First-principles data

[scalar-relativistic PBE0] isolated neutral Mn–Se atom pair, head-on approach along the lowest potential curve found, at the stated c.m. energy (remark: not checked against measurements): distance of closest approach at 1000 eV = 0.552 Å, distance of closest approach at 3000 eV = 0.3868 Å
[harmonic transition-state theory on RPBE//rev-vdW-DF2] reaction Ru(C2H5)Cp(CO)2* → RuCp(CO)2* + C2H5* on Ru(0001) precovered with 7.5 NH per nm², 1.59 nm² surface supercell (remark: may be too fast, as any rise to the separated fragments isn't counted): log10 of the reactive sticking coefficient at 300 °C, neglecting site blocking by the layer = -25.7
[r²SCAN+rVV10] perovskite SrTiO3 with 4 Ca for Sr in 8 formula units, one quasi-random cell, (001) film at -3% biaxial strain, space group P42mc (remark: not checked against measurements; for one orientation of the dopants): greatest distance of any O atom from its ideal site = 0.38 Å
[ωB97M-V//ωB97X-D3(BJ)] gaseous Zr(OMe)3, name: trimethoxozirconium: energy of the relaxed cation relative to the cation at the neutral geometry = -0.25 eV, ΔE_relax (anion, neutral geometry → anion geometry) = -0.02 eV
[LAK] tetragonal CaZn2Al2 (No. 139), r²SCAN geometry: resistivity–mean free path product for transport along a, constant-λ approximation = 11.3 ×10⁻¹⁶ Ω m², resistivity–mean free path product for transport along c, constant-λ approximation = 12.6 ×10⁻¹⁶ Ω m², constant-mean-free-path ρλ (harmonic mean over the three principal axes) = 11.7 ×10⁻¹⁶ Ω m²
[ωB97M-V/C-PCM//B3LYP-D4] Si–O bond-breaking reaction in aqueous OH⁻ etching of SiGe oxide, modeled by the SiF3-OGe(OH)3 cluster, plus 3 explicit H2O, etchant conc. 1 M, proceeding associatively (remark: this method missed its lab check): Gibbs free energy of the reactant complex relative to the separated reactants at 25 °C = -27.9 kJ/mol, G(TS1) − G(separated reactants) for Si–O bond formation with H transfer at 25 °C = -15.7 kJ/mol, Gibbs energy change from the separated reactants to the first intermediate (adduct) at 25 °C = -98.9 kJ/mol, ΔG‡(TS2) with respect to the separated reactants for Si–O bond formation at 25 °C = -64.0 kJ/mol, Gibbs free energy change from the separated reactants to the second intermediate, an adduct, at 25 °C = -62.0 kJ/mol, ΔG(separated reactants → TS3) at 25 °C with 3 H transfers in TS3 = -31.8 kJ/mol
[ωB97M-V//r²SCAN+rVV10] EtCOOH adsorbed on amorphous SiO2 with 4.1 OH per nm², adsorbed without dissociation, 0.69/nm² (remark: the same calculation in r2SCAN+rVV10 missed its lab check; one small patch, and a learned potential made the glass; the surface is metastable, as it has a lower form): adsorption energy (negative if bound) = -1.19 eV
[r²SCAN on r²SCAN+rVV10 geometries] Mg dopant on the Al sublattice at the (10-10)-plane 180° domain wall in wurtzite AlN, IDB* (zigzag) domain wall, total defect charge q = -1, one per 93 Å² of wall area, no bowing or kinks during wall motion (remark: not checked against measurements): energy barrier for moving the defect-free domain wall over the same wall area = 3.110 eV
[HSE06//r²SCAN+rVV10] restructured bare (001) surface of monoclinic HfO2 following exchange of 8.5 oxygen atoms per nm² for 2 F apiece, surface unit cell of 1.05 nm² (remark: a rebuilt layer, which a real surface needn't reach): VBM of the upper half of the slab vs. vacuum = -10.52 eV, local LUMO energy in the slab's upper half (vacuum level as zero) = -4.18 eV
[r²SCAN+rVV10//rev-vdW-DF2] CH2C(O)CHC(CH2)O* dissociation to CH2CCHC(CH2)O* + O* at the (111) surface of molybdenum (remark: the same calculation in rev-vdW-DF2 missed its lab check): activation energy from the adsorbed reactant = 0.88 eV
[LAK on r²SCAN geometries] amorphous In-Zn-O with In:Zn = 5:1, O atom (bonded to 3 In at 2.04 to 2.14 Å), defect-free quenched configuration #1 (remark: such values missed their lab check; a learned potential made the glass): nuclear quadrupole coupling constant C_Q of ¹⁷O = 4.30 MHz
[r²SCAN+rVV10] clean α-Al2O3(0001) surface with an adsorbed Re_2 cluster, lowest-energy isomer identified, without surface reaction (remark: this method missed its lab check; the flat form isn't level): binding energy per atom relative to isolated adatoms (positive = bound) = 1.94 eV, detachment energy of one atom to an isolated adatom = 3.87 eV, ΔE per atom relative to bulk metal = 4.33 eV, average binding energy per atom of the supported cluster, free-atom reference (positive = bound) = 3.63 eV
[PBEsol] perovskite SrHfO3 with 1 Ca for Hf and 1 O vacancy in 8 formula units, lowest arrangement found, stress-free, space group P1, pseudocubic axes a ≤ b ≤ c (remark: not checked against measurements; the cell is polar, so this may be a frozen ferroelectric's response; includes local shifts around the defects): ionic dipole moment per unit volume from formal charges = 4.7 μC/cm²
[ωB97M(2)//PBE0-D3(BJ)] gas-phase reaction [MgI2]2 → 2 MgI2 (remark: not checked against measurements): ΔH_298K of dissociation = 137.6 kJ/mol
[r²SCAN] diamond cubic Si (No. 227), Ga(Si)–S(Si) center, defect charge of +1 (remark: such values missed their lab check; one k-point can split like atoms by about 0.3 eV; the frozen core may make Si's shifts 10 to 20% too large): average initial-state Si 2p core-level shift (CLS, binding-energy scale) from pristine bulk for 3 atoms in the shell 3.0 Å from the defect center, lower in value of the shell's 2 environments = -0.06 eV, mean Si 2p BE shift vs. defect-free bulk in the initial-state approximation (3 atoms 3.0 Å from the defect centre, higher-valued of 2 groups at this distance) = 1.30 eV, initial-state Si 2p core-level binding-energy shift relative to the perfect crystal, averaged over 5 atoms 4.0 Å from the defect center = 0.41 eV, initial-state Si 2p core-level binding-energy shift relative to the perfect crystal, averaged over 3 atoms 4.8 Å from the defect center = 0.15 eV, initial-state Si 2p core-level binding-energy shift relative to the perfect crystal, averaged over 3 atoms 4.9 Å from the defect center = 0.38 eV
[RPBE + transition-state theory with r²SCAN vibrations] the Si adatom on Si-terminated C54 TiSi2(111), top atoms shifted to the lowest form found in the cut's own cell, with a the shortest axis and c the longest (remark: the same calculation in r2SCAN missed its lab check on pure metals' adatoms; a lower path may exist; the path runs obliquely to this direction): decimal logarithm of the defect diffusivity in cm²/s for surface migration along [-110] at 300 °C = -7.3, log10 of the surface mass-transport diffusivity δD (cm³/s) at 100 °C along [-110], stoichiometric crystal = -26.0, log10 of the surface mass-transport diffusivity δD (cm³/s) at 300 °C along [-110], stoichiometric crystal = -20.3, log10 of the surface mass-transport diffusivity δD (cm³/s) at 400 °C along [-110], stoichiometric crystal = -18.7
[PBE0-D3(BJ)/SMD//B3LYP-D4] Ge–H bond cleavage by F⁻ in the germanium cluster model GeH2(GeH3)–H in aqueous solution, 3 additional explicit water molecules, 1 M etchant, direct pathway without adduct formation (remark: this method missed its lab check; ωB97M-V's barriers for Ge and SiGe are far above those from measured etch rates): Gibbs energy of activation at 25 °C taken as the largest increase from the reactants or any preceding minimum = 166.9 kJ/mol, common logarithm of the transition-state theory (TST) rate per bond per second in 1 molar etchant at 25 °C = -16.4
[LC-ωPBE-D3(BJ)/SMD//B3LYP-D4 with no outer waters] aqueous conversion of [Co(C6H4O2)(H2O)4] (octahedral, quartet, ligand bound by 2 phenolic O) to [Co(C6H4O2)(H2O)3] (trigonal bipyramidal, quartet, ligand bound by 2 phenolic O), balanced by liquid water; ligand, in any protonation state: catecholate (remark: not checked against measurements): standard Gibbs free energy change at 25 °C = -6.7 kJ/mol
[optB88-vdW//r²SCAN+rVV10] a-Si3N4 with an areal density of 4.3 per nm² for NH2 and 4.3 per nm² for NH, reaction N-H* + Ru(tmm)(CO)3 → N-Ru(CO)3(tmm·H)* (Ru(tmm)(CO)3 = tricarbonyl(trimethylenemethane)ruthenium) at a full inhibitor layer of pivalic acid (bound by tBuCOOH + NH2* → C5H9O2* + NH3; 3.4 per nm²), less one molecule per cell,, 1.16 nm² surface unit cell (remark: not checked against measurements; from a constrained structure, not a true saddle; its edge-sharing tetrahedra may be unusually reactive; one patch of a glass that a learned potential made; the slab has a lower form): apparent activation energy relative to the separated reactants = 1.32 eV, ΔE‡ (from the adsorbed state) = 2.29 eV, increase in TS energy caused by the inhibitor, relative to the uninhibited surface, each at its best site = 1.19 eV
[scalar-relativistic CCSD(T)] isolated neutral Ar–Ba atom pair, lowest-energy state found, with respect to the isolated atoms (remark: not checked against measurements): interaction energy ΔE_int at 4 Å = 0.051 eV
[ωB97M-V//ωB97X-D3(BJ)] gaseous ZnMe(CH2SiMe3), name: methyl(trimethylsilylmethyl)zinc: ionization energy without geometry relaxation = 8.99 eV
[LAK on r²SCAN geometries] amorphous Ga-Zn-O with Ga:Zn = 1:1, Ga atom (bonded to 4 O; 3.90 Å from the defect) at an O vacancy (charge +2; the missing O was bonded to 2 Ga and 1 Zn; nearest metals Zn at 2.7 Å, Ga at 2.7 Å, Ga at 3.1 Å, Zn at 3.7 Å and Ga at 3.8 Å) (remark: such values missed their lab check; a learned potential made the glass): ⁷¹Ga C_Q = 9.7 MHz
[PBEsol] H diffusion in the fcc Rh matrix, away from grain boundaries (remark: the same calculation in r2SCAN missed its lab check): migration barrier of the interstitial H = 0.49 eV
[PBE0-D3(BJ)] the gas-phase reaction NiCp(NO) → Ni(NO) + Cp (remark: not checked against measurements): reaction enthalpy at 298 K = 404.5 kJ/mol, entropy of reaction at 298 K and 1 bar = 217 J/(mol K)